Simulation summary

Br3 N1 Ra3 [C2/m] / r2SCAN+rVV10 / formation energy from the elements -1.79 eV per atom
K2Pd(CO3)2 [C2/m] / r2SCAN meta-GGA / Vzz(K) 1.04 ×10²¹ V/m² / quadrupole asymmetry parameter for potassium 0.28 / K quadrupolar coupling magnitude 1.52 MHz / highest NQR transition frequency for K 0.770 MHz / Vzz(C) 2.95 ×10²¹ V/m² / quadrupole asymmetry parameter for carbon 0.42
Ag2 Ge1 O6 Te1 [R3] / r2SCAN+SOC / valence-band spin-splitting energy 5 meV / conduction-band spin splitting 0.00 meV
Y2Pd4Ga3Al [P-4m2] / r2SCAN meta-GGA / width of the hyperbolic region 0.00 eV / average imaginary part of the interband relative permittivity (800–2500 nm) 41